Computed values

| formula | symmetry | case | functional | remark | result | measured |
|---|---|---|---|---|---|---|
| cubic perovskite CsF3Pb | - | (001) in-plane biaxial strain of -0.75% | PBE | doubtful | lowest optical phonon at the zone centre (negative if imaginary) -37.71 cm⁻¹ | - |
| TaSi2C3 | P3m1 | -2.4% biaxial strain in the (0001) plane | rSCAN | - | density of states within about 0.4 eV of the Fermi level 0.202 states/eV per atom | - |
| 3R-MoS2 | R3m | -0.75% biaxial strain in the (0001) plane | PBE+D3(BJ) | - | calculated smallest direct gap 1.876 eV | - |
| Sc3TiN4 | Pm-3m | - | WC | - | lowest optical phonon at the zone centre (negative if imaginary) 239.0 cm⁻¹ | - |
| HfO4W | No. 65 | -3% strain along the [001] axis, no transverse cell relaxation | PBEsol | - | calculated band gap 0.00 eV | - |
| bcc Fe | - | initial space group Fmmm, No. 69 | MEAM (force field) | - | shear modulus (Hill average) 86.81 GPa; Young's modulus (Hill average) 223.2 GPa; energy relative to the hcp structure -29.29 meV/atom; Poisson's ratio (Hill average) 0.285; longitudinal speed of sound in a polycrystal 6.051 km/s; transverse speed of sound in a polycrystal 3.315 km/s | shear modulus = 81.6 GPa (293 K), Young's modulus = 206 GPa (293 K), Poisson's ratio = 0.29 (α, bcc), longitudinal speed of sound = 5957 m/s, or 5.957 km/s (293 K), transverse speed of sound = 3226 m/s (bcc, polycrystal) |
| LiAs | P4/mmm | - | PBE | - | density 4.167 g/cm³; mean distance to the nearest neighbour 2.842 Å; lattice constant a 2.842 Å; lattice constant c 4.040 Å; mean distance from the As site to its 12 nearest neighbours 2.847 Å | LiAs (monoclinic, P21/c): density = 3.77 g/cm³ (X-ray) |
| Al2SbAs | P-4m2 | - | PBE | without LO-TO splitting | top optical phonon 349 cm⁻¹ | - |
| NbO6TaZn | No. 102 | - | PBEsol | - | volume 11.4 Å³ per atom | - |
| O7TaY3 | No. 63 | (001) in-plane biaxial strain of +1% | PET-OMat-S (machine-learned potential) | - | energy relative to the unstrained cell 2.331 meV/atom; mean in-plane stress, positive in tension 2.738 GPa | - |
| ordered RuGe0.5Si0.5 | No. 4 | - | PBEsol | - | volume 13.5 Å³ per atom | - |
| AlGaLu2OS5 | No. 8 | same cell size and shape as In2GaAlS5O | PBEsol | doubtful | mean electron mass 0.38 electron masses | - |